Simulation summary

- 2H-vanadium ditelluride (P6_3/mmc): HSE06+D3(BJ) net moment 0.33 μB/atom